First-principles data

RaHfS3 in Pm-3m, (211) surface by r2SCAN+rVV10 -> γ_surf 0.82 J/m2
NiSi3P in P-3m1, (0001) surface, no spin by r²SCAN -> γ_surf 0.05 J/m2
AlRu2Th2 in Immm, (112) surface by r²SCAN -> γ_surf 1.15 J/m2
FeB-type CuLa, (101) surface by r²SCAN -> γ_surf 0.91 J/m2